Calculated properties

Ir_Zn in OZn (spin-polarized, total moment 1 μB at charge state +2 and 2 μB at charge state +1) was studied in DD-r²SCAN + one-dimensional multiphonon theory with HSE06 coupling (remark: from an extrapolated curve; depends on where the coupling is taken; such values missed their lab check badly, and real capture can be far faster), where its hole-capture cross section of the +1 charge state at 300 K, direct multiphonon process equals 5.5e-19 cm².

orthorhombic Pca2_1 HfO2 with Al and Gd on 6.25% and 6.25% of the cation sites and compensating V_O on 3.12% of the O sites (zero stress, single Hf28Al2Gd2O62 SQS cell, homogeneous polarization switching with polar and spacer layers interchanged) was studied in GGA-PBEsol (remark: the same calculation in r2SCAN+rVV10 missed its lab check; the polar phase is strongly distorted; real films switch at far lower fields), where its theoretical intrinsic coercivity from the steepest slope of the polarization-reversal path, forward equals 6.7 MV/cm and its intrinsic coercive field from the maximum slope of the switching path, backward equals 4.1 MV/cm.

H_i in Ta [P42/mnm] (most favorable position, H 4-fold coordinated by Ta) was studied in r²SCAN, where its H LVM energy (lowest of 3 modes, fixed host) equals 132 meV, its second-lowest of the three local vibrational mode energies of H (host atoms fixed) equals 157 meV and its highest of the three localised-mode energies of hydrogen (frozen host) equals 167 meV.

Within transition-state theory on rev-vdW-DF2//r²SCAN+rVV10, the reaction N-H* + InMe3 → N-InMe2* + CH4 (first ligand exchange) on θ-TaN(0001) capped by a complete NH layer in place of the next N plane (0.89 nm² slab cell) (remark: r2SCAN+rVV10 missed its lab check on barriers; a structure isn't fully relaxed; its electronic state is in doubt) is found to have a log₁₀ of the first-order rate constant for reaction from the adsorbed state, in s⁻¹, at 100 °C of 1.6, a log₁₀ of the first-order rate constant for reaction from the adsorbed state, in s⁻¹, at 200 °C of 3.9, a log₁₀ of the first-order rate constant for reaction from the adsorbed state, in s⁻¹, at 300 °C of 5.5 and a log₁₀ of the first-order rate constant for reaction from the adsorbed state, in s⁻¹, at 400 °C of 6.6.

The reaction OH* + HCOOH → O2CH* + H2O (surface group's replacement) on hydroxylated bixbyite In2O3(111) surface with a bridging OH density of 3.4 nm⁻² (1.78 nm² slab cell) was studied in rev-vdW-DF2//r²SCAN+rVV10 (remark: not checked against measurements; no saddle was found; the barrier from the intact adsorbed state is unknown; the product isn't quite the equation's), where its ΔE‡_overall, largest rise from any state to a subsequent one, desorption step included equals 0.56 eV.

Within RPBE ΔSCF on r²SCAN+rVV10 geometries, an O atom (bonded to 3 Ir of the surface) of the adsorbed product of the step OH* → O* + H* (earlier: OH is adsorbed alone) on pristine Ir(111) (adsorbed at an areal density of 0.98/nm²) (remark: not checked against measurements; the product may have lower forms) is found to have a XPS chemical shift of O 1s vs. O bonded to 2 H in H2O(g) (adsorbate-free surface work function added) of -4.27 eV.

Within HISS, Be_Al–H_i in AlN (spin-polarized, total moment 1 μB at charge state -1 and 0 μB at charge state -2) (remark: one charge is never the lowest (negative U); the pair isn't bound at some charges; this method missed its lab check) is found to have an E(-/2-) - E_VBM of 3.34 eV and an E_CBM - E(-/2-) of 3.28 eV.

Within r²SCAN, Pd_i in B2Ta [P6/mmm] (remark: not checked against measurements; the ideal crystal is unstable in this method; it pushes an atom of B off its site) is found to have a heat of solution of Pd from bulk palladium of 6.64 eV.

gaseous CoCp(NCMe)⁺ (rearranged, cation of: (acetonitrile)(cyclopentadienyl)cobalt) was studied in ωB97M-V//ωB97X-D3(BJ), where its 2S+1 (ground state) equals 4.

Within RPBE, interfacial Zn at coincident Cu(111)/w-AlN(0001) (Al-terminated) (0.72 nm² of interface per solute atom, surface cell ratio 13:9, relative rotation 13.9°, residual AlN strain -2.2% / -2.2%) (remark: the same calculation in r2SCAN missed its lab check; an idealized interface, with no sites tried inside the AlN; the conductor would break within itself first; includes a transfer of charge that parted faces wouldn't have) is found to have a Rice-Wang change in cleavage work per impurity atom (negative when embrittling), impurity left on the AlN side of the cleaved interface of -0.02 eV.

Within r²SCAN on HSE06 geometries, Y_La–v_O in hexagonal La2O3 (charge -1, spin 1/2, on the O site with 6 La at a mean 2.73 Å, about C1 symmetry, nucleus: La with 7 O at 2.35 to 2.83 Å, 3.84 Å from the atom with the most spin) (remark: this charge is never the stable one; the defect's images may have set the spin's place) is found to have a N↑ − N↓ in the atom's Voronoi cell of 0.069 electrons.

Hg_Ti in rutile O2Ti [P42/mnm] (spin-polarized, total moment 0 μB at charge state +2 and 1 μB at charge state +1) was studied in HSE (remark: one charge is never the lowest (negative U); depends on the cell's size; the host also self-traps holes; such energies were too low in their lab check), where its vertical excitation energy from the VBM to the defect level, initial charge state +2 equals 1.98 eV.

Within r²SCAN+rVV10//rev-vdW-DF2, C6H8 (1,3-cyclohexadiene) adsorbed on Mo(110) precovered by 10.7 CO per nm² (1.12 nm² cell, chd: 1,3-cyclohexadiene) (remark: the same calculation in rev-vdW-DF2 missed its lab check on clean surfaces) is found to have a ΔE_ads (negative for stable adsorption) of -0.60 eV.

Mg on Si's site next to P on C's site in 4H-SiC [P63mc] (4H polytype, charge +2, spin 3/2, on the quasi-cubic site of C and the quasi-cubic site of Si, about C3v symmetry, nucleus: C with 4 Si at 1.85 to 1.89 Å, 2.97 Å from the atom with the most spin, mean of 6 alike) was studied in HSE, where its smallest-magnitude principal component of the carbon-13 HFC tensor equals 0.28 MHz, its intermediate-magnitude principal value of the ¹³C hyperfine tensor equals 0.39 MHz, its principal ¹³C hyperfine coupling constant of largest magnitude equals 2.93 MHz and its core spin-polarisation contribution to the ¹³C Fermi contact term equals -0.82 MHz.

Within binary-encounter-Bethe (BEB) theory on Hartree-Fock orbitals with an ωB97M-V threshold, gaseous InH3(OH2) (name: aquatrihydridoindium) (remark: this method missed its lab check) is found to have a peak electron-impact TICS of 7.82 Å².

Within HSE, interstitial H near the interface of amorphous La2O3 on amorphous SiO2 (5.5 Å into the amorphous La2O3 from interface 1, bonded to 1 La + 1 O at charge +2, bonded to 4 La at charge -1) (remark: one site in one model; a metastable level; the H stays a proton, with its electrons on the stack's own atoms; not converged with the cell's size; its depth differs with its charge; this method missed its lab check; includes rebonding) is found to have a vertical charge transition level above the VBM of amorphous La2O3 (charge -1 → 0) of -0.05 eV, an E(q = 0, geometry of q = -1) − E(q = 0, relaxed geometry) of 2.20 eV and a configuration-coordinate difference ΔQ between the 0 and -1 charge states of 16.5 amu^½ Å.

Within r²SCAN on HSE06 geometries, Au_Si–Ga_Si in Si (charge +1, spin 1/2, about Cs symmetry, nucleus: Si with 4 Si at 2.36 Å, 3.78 Å from the atom with the most spin) (remark: the isotropic part lacks core polarization) is found to have a ²⁹Si isotropic hyperfine coupling constant of -11.5 MHz and a ²⁹Si anisotropic hyperfine parameter b (with A∥ = a + 2b) of -3.02 MHz.

Within r²SCAN+rVV10//rev-vdW-DF2, SiF3* on NbSi2(10-12) (Si-terminated) with 5.2 Cl per nm² pre-adsorbed (simulation cell of 1.53 nm² in the surface plane) (remark: the same calculation in rev-vdW-DF2 missed its lab check on clean surfaces) is found to have an E_form (ref. HF(g), SiH4(g), H2(g)) of -4.56 eV and a shift in adsorption energy vs. the clean surface (positive if weaker) of 0.10 eV.

Within r²SCAN molecular dynamics, the recoil ejection of Cl from the surface of HCl-modified (3.6 nm⁻²) reconstructed a-Al2O3 surface with OH (kick along the outward normal to the Cl atom, which has no covalent bonds to the surface and is outermost, 1.11 nm² cell at 0 K, one trajectory after a recoil of 6.957 eV) (remark: a learned potential made the glass) is found to have an atomic-sphere magnetic moment of the Cl at t = 68.68 fs of 0.00 Bohr magnetons, an atomic-sphere magnetic moment of the Cl at t = 82.18 fs of 0.00 Bohr magnetons and an atomic-sphere magnetic moment of the Cl at t = 95.68 fs of 0.00 Bohr magnetons.

Within r²SCAN+rVV10, an O atom (bonded to C, and to Hf of the surface; O-C 1.27 Å, O-surface Hf 2.26 Å) of intact adsorbed Co(CO)3(NO) on hydroxylated monoclinic HfO2(-111) surface (2.3 terminal OH/nm², 2.3 bridging OH/nm²) (adsorbed at an areal density of 0.76/nm²) (remark: a bond of the surface opens) is found to have a height h above the top non-H atom of the adsorbate-free slab of 0.6 Å.

A freestanding 0.21 nm thick membrane with (11-20) surface orientation, made of Al3Pd2 [P-3m1] (number of atomic layers N = 1) was studied in r²SCAN (remark: not checked against measurements), where its energy ΔE above the bulk crystalline phase (T = 0 K) equals 1.321 eV atom⁻¹ and its energy relative to bulk, normalised to the nominal surface area (T = 0 K) equals 1.40 J m⁻².

Within r²SCAN molecular dynamics, a PKA on the Te sublattice of Sb2Te3 (tetradymite structure, primary knock-on with 6 Sb bonds, 140 atoms at 0 K, r2SCAN+rVV10 cell, initial momentum along [-0.35 1 -0.65 0.03], 36° from the nearest bonded neighbour, 0.9 Å impact parameter on the Te atom 4.2 Å ahead, recoil energy 10.9 eV, single run) is found to have a total number of atoms left in interstitial, off-lattice or antisite positions of 1, a number of same-species replacements of 0.00 and a final PKA displacement of 0.1 Å.

Within r²SCAN, an O atom (bonded to 3 In and 1 Ga; 3.12 Å from the defect) at an O vacancy holding one H (charge -1; as H on metal; the missing O was bonded to 3 In and 1 Ga; nearest metals Ga at 1.8 Å, In at 2.2 Å, In at 2.4 Å, In at 2.5 Å and Ga at 3.4 Å) in amorphous In-Ga-Zn oxide (In:Ga:Zn = 2:1:2) (remark: not checked against measurements; a learned potential made the glass; it may ionize in a larger cell; metals trap two of the electrons, and in HSE06 such forms are almost never as stable as charge +1; without the cell's charged background, about 0.2 eV higher per unit of positive charge; with the core hole its sign may differ) is found to have an initial-state oxygen 1s core-electron binding energy minus its mean value in the film without defects of 0.30 eV and an O 1s binding energy shift in the initial-state approximation, relative to the same atom without the defect of 0.03 eV.

Within r²SCAN, an O atom (bonded to 1 In and 3 Zn at 1.88 to 2.13 Å) in amorphous In-Zn mixed oxide with a molar In-to-Zn ratio of 1:1 (defect-free quenched configuration #7) (remark: such values missed their lab check; a learned potential made the glass) is found to have a ¹⁷O quadrupolar coupling constant C_Q of -1.86 MHz and an EFG tensor asymmetry of 0.23.

Within r²SCAN+rVV10, Hf0.5Zr0.5O2:(Ba,W) in the polar Pca2₁ phase, on 6.25% and 6.25% of cation sites respectively (zero stress, single Hf14Zr14Ba2W2O64 SQS cell, homogeneous polarization switching with polar and spacer layers interchanged) (remark: not checked against measurements) is found to have a switching barrier Eb of 20.7 meV per formula unit, an energy difference between the reversed and initial states at fixed dopant positions of -10.5 meV per formula unit and a Ps = ΔP/2 along the c axis of 48.7 μC/cm2.

Within r²SCAN, Y_Ca–v_Ca in CaF2 [Fm-3m] (q = -1) (remark: such values missed their lab check, which had only other elements) is found to have a F 1s ΔBE (initial state, defective minus perfect crystal, 2-atom average at 4.3 Å from the defect center) of -1.26 eV and a Ca 2p ΔBE (initial state, defective minus perfect crystal, 2-atom average at 5.0 Å from the defect center) of -0.67 eV.

The reaction ScBr3* → Sc vacancy + ScBr3(g) at a top Sc atom (originally bonded to 6 F) on hexacoordinate site on the (100) face of ScF3 (lateral cell area of 1.62 nm²) was studied in rev-vdW-DF2//r²SCAN+rVV10 (remark: not checked against measurements; a state may be metastable; includes a rearrangement of the surface; the vacancy's form may be peculiar to r2SCAN+rVV10), where its desorption energy (E_des) of the etch product equals 3.72 eV.

complex formation in water (C6H8N3O2⁻ + [Fe(H2O)6]³⁺ ⇌ [Fe(C6H9N3O2)(OH)(H2O)3]²⁺ + 2 H2O) (ligand, in any protonation state: L-histidinate) was studied in PBE0-D3(BJ)/SMD//B3LYP-D4 with no outer waters (remark: the same calculation in ωB97M-V/SMD missed its lab check; the method's mean absolute error on like measurements is 10.0 log units), where its decadic logarithm of the complexation constant at 25 °C equals 31.9.

NNb [Fm-3m] (pure shear stress on the (111) plane in the [1-10] direction) was studied in RPBE (remark: the same calculation in r2SCAN missed its lab check; in r2SCAN the structure is unstable, or nearly so, even before it's strained; earlier instabilities weren't tested), where its ideal shear strength (first maximum of the true stress) equals 12.1 GPa.

Within HSE, a near-interface Ga-O bond (regular, non-defective) in the Al2O3/Al0.25Ga0.75N(0001) stack (0.1 Å into the amorphous Al2O3 from interface 1, the Ga face, (0001), of Al0.25Ga0.75N against Al2O3, total charge 0, reaction: Ga-O + H2 → Ga-H + H-O) (remark: one path at one site in one model; not checked against measurements) is found to have a forward energy barrier of 0.87 eV, an energy of the transition state relative to the final state of 0.47 eV and an EFS − EIS of 0.40 eV.

N_O–Si_Hf in HfO4Zr [Pc] (polar orthorhombic phase, Hf and Zr in alternate (001) planes, charge +2, spin 1/2, on the O site with 2 Hf and 2 Zr at a mean 2.19 Å, about C1 symmetry, nucleus: O with 1 Hf at 2.07 Å and 2 Zr at 2.11 to 2.18 Å, 2.51 Å from the atom with the most spin) was studied in HSE, where its ¹⁷O hyperfine coupling (Axx + Ayy + Azz)/3 equals -25.9 MHz, its A_dip(¹⁷O) (A∥ = A_iso + 2A_dip) equals -9.91 MHz, its ¹⁷O quadrupolar coupling constant CQ equals 1.11 MHz, its asymmetry parameter of the electric-field-gradient (EFG) tensor equals 0.67, its N↑ − N↓ in the atom's Voronoi cell equals 0.057 electrons and its s contribution to the site's PAW-sphere spin magnetisation equals 0.003 electrons.

C on N's site next to O on N's site in Si2N2O [Cmc21] (charge +1, spin 1/2, about C1 symmetry) was studied in DD-PBE0 on HSE06 geometries, where its total spin-up minus spin-down population of the C atoms equals 0.81 electrons, its total spin-up minus spin-down population of the N atoms equals 0.08 electrons, its total spin-up minus spin-down population of the O atoms equals 0.06 electrons and its total spin-up minus spin-down population of the Si atoms equals 0.05 electrons.